RaPuO$_{4}$(OH)·H$_{2}$O in P$\bar{1}$ / r²SCAN+U / principal component of the electric field gradient at the radium site 20.1 ×10²¹ V/m² / electric field gradient asymmetry η at the radium nucleus 0.60
MgCoAl3 in Pnma / r²SCAN / principal component of the electric field gradient at the magnesium site 1.07 ×10²¹ V/m² / electric field gradient asymmetry η at the magnesium nucleus 0.08 / Mg quadrupolar coupling magnitude 5.14 MHz / highest Mg NQR frequency 1.54 MHz / principal component of the electric field gradient at the cobalt site -1.73 ×10²¹ V/m² / electric field gradient asymmetry η at the cobalt nucleus 0.93
Rb$_{2}$WF$_{8}$ in Imm2 / r²SCAN / principal component of the electric field gradient at the rubidium site -5.33 ×10²¹ V/m² / electric field gradient asymmetry η at the rubidium nucleus 0.80 / Rb quadrupolar coupling magnitude 17.2 MHz / highest Rb NQR frequency 9.47 MHz / principal component of the electric field gradient at the tungsten site 18.6 ×10²¹ V/m² / electric field gradient asymmetry η at the tungsten nucleus 0.74
HfNb$_{2}$AlC$_{2}$ in P6$_{3}$/mmc / r²SCAN / principal component of the electric field gradient at the hafnium site 1.24 ×10²¹ V/m² / electric field gradient asymmetry η at the hafnium nucleus 0.00 / Hf quadrupolar coupling magnitude 101 MHz / highest Hf NQR frequency 21.7 MHz / principal component of the electric field gradient at the niobium site 3.45 ×10²¹ V/m² / electric field gradient asymmetry η at the niobium nucleus 0.00
NbPt$_{5}$Cu in P4/mmm / r²SCAN / principal component of the electric field gradient at the niobium site -2.94 ×10²¹ V/m² / electric field gradient asymmetry η at the niobium nucleus 0.00 / Nb quadrupolar coupling magnitude 22.7 MHz / highest Nb NQR frequency 3.79 MHz / principal component of the electric field gradient at the copper site 0.92 ×10²¹ V/m² / electric field gradient asymmetry η at the copper nucleus 0.00
Sb$_{2}$As in C2/m / r²SCAN+rVV10 / principal component of the electric field gradient at the arsenic site -3.61 ×10²¹ V/m² / electric field gradient asymmetry η at the arsenic nucleus 0.42 / As quadrupolar coupling magnitude 27.2 MHz / highest As NQR frequency 14.0 MHz
Hf$_{2}$InP in R3m / r²SCAN / principal component of the electric field gradient at the indium site -21.7 ×10²¹ V/m² / electric field gradient asymmetry η at the indium nucleus 0.00 / In quadrupolar coupling magnitude 404 MHz / highest In NQR frequency 67.4 MHz / principal component of the electric field gradient at the phosphorus site 0.86 ×10²¹ V/m² / electric field gradient asymmetry η at the phosphorus nucleus 0.00
ScZr$_{2}$ZnO in P4/mmm / r²SCAN / principal component of the electric field gradient at the oxygen site -1.16 ×10²¹ V/m² / electric field gradient asymmetry η at the oxygen nucleus 0.00 / O quadrupolar coupling magnitude 0.718 MHz / highest O NQR frequency 0.215 MHz
C15H19AgBrN3O in P-1 / r²SCAN+rVV10 / principal component of the electric field gradient at the bromine site 17.1 ×10²¹ V/m² / electric field gradient asymmetry η at the bromine nucleus 0.34 / Br quadrupolar coupling magnitude 128 MHz / highest Br NQR frequency 65.1 MHz
LaPd$_{2}$Cu in R$\bar{3}$m / r²SCAN / principal component of the electric field gradient at the lanthanum site -11.7 ×10²¹ V/m² / electric field gradient asymmetry η at the lanthanum nucleus 0.00 / La quadrupolar coupling magnitude 58.4 MHz / highest La NQR frequency 12.5 MHz / principal component of the electric field gradient at the palladium site 10.3 ×10²¹ V/m² / electric field gradient asymmetry η at the palladium nucleus 0.00
KIn$_{2}$AcBr$_{6}$ in R3 / r²SCAN+rVV10 / principal component of the electric field gradient at the potassium site 1.35 ×10²¹ V/m² / electric field gradient asymmetry η at the potassium nucleus 0.00 / K quadrupolar coupling magnitude 1.97 MHz / highest K NQR frequency 0.985 MHz / principal component of the electric field gradient at the actinium site 8.77 ×10²¹ V/m² / electric field gradient asymmetry η at the actinium nucleus 0.00
Sr2MgWO6 in Fm-3m / r²SCAN / principal component of the electric field gradient at the strontium site 0.00 ×10²¹ V/m² / principal component of the electric field gradient at the magnesium site 0.00 ×10²¹ V/m² / principal component of the electric field gradient at the tungsten site 0.00 ×10²¹ V/m² / principal component of the electric field gradient at the oxygen site 0.33 ×10²¹ V/m² / electric field gradient asymmetry η at the oxygen nucleus 0.00 / O quadrupolar coupling magnitude 0.201 MHz
CdAt$_{2}$ in P$\bar{3}$m1 / r²SCAN+rVV10 / principal component of the electric field gradient at the cadmium site -0.26 ×10²¹ V/m² / electric field gradient asymmetry η at the cadmium nucleus 0.00 / principal component of the electric field gradient at the astatine site -5.94 ×10²¹ V/m² / electric field gradient asymmetry η at the astatine nucleus 0.00
C$_{14}$H$_{8}$CuF$_{4}$N$_{4}$O$_{4}$ in P$\bar{1}$ / r²SCAN+rVV10 / principal component of the electric field gradient at the copper site 5.48 ×10²¹ V/m² / electric field gradient asymmetry η at the copper nucleus 0.97 / Cu quadrupolar coupling magnitude 29.2 MHz / highest Cu NQR frequency 16.7 MHz
K3ErSi2O7 in P63/mcm / r²SCAN / principal component of the electric field gradient at the silicon site 2.66 ×10²¹ V/m² / electric field gradient asymmetry η at the silicon nucleus 0.19
La6AsSe5 in C2/m / r²SCAN+rVV10 / principal component of the electric field gradient at the arsenic site 0.16 ×10²¹ V/m² / electric field gradient asymmetry η at the arsenic nucleus 0.57 / As quadrupolar coupling magnitude 1.18 MHz / highest As NQR frequency 0.624 MHz
Sc2TiNiCu2Al3 in Amm2 / r²SCAN / principal component of the electric field gradient at the scandium site 0.89 ×10²¹ V/m² / electric field gradient asymmetry η at the scandium nucleus 0.83 / Sc quadrupolar coupling magnitude 4.71 MHz / highest Sc NQR frequency 0.935 MHz / principal component of the electric field gradient at the titanium site -0.83 ×10²¹ V/m² / electric field gradient asymmetry η at the titanium nucleus 0.85
ScZnGa$_{6}$ in Cmmm / r²SCAN / principal component of the electric field gradient at the scandium site -0.89 ×10²¹ V/m² / electric field gradient asymmetry η at the scandium nucleus 0.01 / Sc quadrupolar coupling magnitude 4.72 MHz / highest Sc NQR frequency 1.01 MHz / principal component of the electric field gradient at the zinc site 6.34 ×10²¹ V/m² / electric field gradient asymmetry η at the zinc nucleus 0.06
Ni$_{2}$PtGe$_{4}$ in R$\bar{3}$m / r²SCAN / principal component of the electric field gradient at the nickel site -0.80 ×10²¹ V/m² / electric field gradient asymmetry η at the nickel nucleus 0.00 / Ni quadrupolar coupling magnitude 3.12 MHz / highest Ni NQR frequency 1.56 MHz
Ca$_{6}$Sn$_{2}$ON in Fm$\bar{3}$m / r²SCAN / principal component of the electric field gradient at the nitrogen site 0.00 ×10²¹ V/m²
Y$_{4}$MgV$_{3}$O$_{12}$ in P$\bar{1}$ / r²SCAN+U / principal component of the electric field gradient at the magnesium site -1.01 ×10²¹ V/m² / electric field gradient asymmetry η at the magnesium nucleus 0.91 / Mg quadrupolar coupling magnitude 4.88 MHz / highest Mg NQR frequency 1.31 MHz
UScPo$_{3}$ in Cmcm / r²SCAN+rVV10 / principal component of the electric field gradient at the scandium site -1.00 ×10²¹ V/m² / electric field gradient asymmetry η at the scandium nucleus 0.08 / Sc quadrupolar coupling magnitude 5.32 MHz / highest Sc NQR frequency 1.14 MHz
CuCrHfS$_{4}$ in Cm / r²SCAN / principal component of the electric field gradient at the copper site -3.20 ×10²¹ V/m² / electric field gradient asymmetry η at the copper nucleus 0.00 / Cu quadrupolar coupling magnitude 17.0 MHz / highest Cu NQR frequency 8.52 MHz / principal component of the electric field gradient at the chromium site -1.90 ×10²¹ V/m² / electric field gradient asymmetry η at the chromium nucleus 0.32
Y$_{2}$HfPd$_{9}$ in P4/mmm / r²SCAN / principal component of the electric field gradient at the hafnium site -2.29 ×10²¹ V/m² / electric field gradient asymmetry η at the hafnium nucleus 0.00 / Hf quadrupolar coupling magnitude 187 MHz / highest Hf NQR frequency 40.0 MHz
CaYAg$_{2}$ in P4/mmm / r²SCAN / principal component of the electric field gradient at the calcium site -1.03 ×10²¹ V/m² / electric field gradient asymmetry η at the calcium nucleus 0.00 / Ca quadrupolar coupling magnitude 1.01 MHz / highest Ca NQR frequency 0.217 MHz / principal component of the electric field gradient at the yttrium site 0.64 ×10²¹ V/m² / electric field gradient asymmetry η at the yttrium nucleus 0.00
V$_{2}$Ni$_{2}$Pd in P4/mbm / r²SCAN / principal component of the electric field gradient at the vanadium site 2.80 ×10²¹ V/m² / electric field gradient asymmetry η at the vanadium nucleus 0.56 / V quadrupolar coupling magnitude 3.52 MHz / highest V NQR frequency 0.730 MHz / principal component of the electric field gradient at the nickel site 2.26 ×10²¹ V/m² / electric field gradient asymmetry η at the nickel nucleus 0.29
Hf$_{2}$Ni$_{3}$CuIn$_{2}$ in P3m1 / r²SCAN / principal component of the electric field gradient at the copper site -3.38 ×10²¹ V/m² / electric field gradient asymmetry η at the copper nucleus 0.00 / Cu quadrupolar coupling magnitude 18.0 MHz / highest Cu NQR frequency 8.99 MHz
C$_{2}$H$_{2}$Cl$_{2}$N$_{2}$PbS$_{2}$ in P2$_{1}$2$_{1}$2$_{1}$ / r²SCAN+rVV10 / principal component of the electric field gradient at the lead site 4.68 ×10²¹ V/m² / electric field gradient asymmetry η at the lead nucleus 0.93
Pd$_{8}$Bi$_{2}$As in C2/m / r²SCAN / principal component of the electric field gradient at the bismuth site -11.5 ×10²¹ V/m² / electric field gradient asymmetry η at the bismuth nucleus 0.72 / Bi quadrupolar coupling magnitude 117 MHz / highest Bi NQR frequency 18.7 MHz / principal component of the electric field gradient at the arsenic site 6.92 ×10²¹ V/m² / electric field gradient asymmetry η at the arsenic nucleus 0.19
SrSnGe in P3m1 / r²SCAN / principal component of the electric field gradient at the strontium site 2.17 ×10²¹ V/m² / electric field gradient asymmetry η at the strontium nucleus 0.00 / Sr quadrupolar coupling magnitude 16.0 MHz / highest Sr NQR frequency 2.67 MHz / principal component of the electric field gradient at the tin site -11.4 ×10²¹ V/m² / electric field gradient asymmetry η at the tin nucleus 0.00
Ni$_{4}$Pt$_{5}$ in I4/mmm / r²SCAN / principal component of the electric field gradient at the nickel site -3.67 ×10²¹ V/m² / electric field gradient asymmetry η at the nickel nucleus 0.85 / Ni quadrupolar coupling magnitude 14.4 MHz / highest Ni NQR frequency 8.00 MHz
Rb$_{3}$La$_{3}$PaSe$_{8}$ in R$\bar{3}$m / r²SCAN+rVV10 / principal component of the electric field gradient at the rubidium site -3.88 ×10²¹ V/m² / electric field gradient asymmetry η at the rubidium nucleus 0.19 / Rb quadrupolar coupling magnitude 12.5 MHz / highest Rb NQR frequency 6.29 MHz / principal component of the electric field gradient at the lanthanum site 5.73 ×10²¹ V/m² / electric field gradient asymmetry η at the lanthanum nucleus 0.23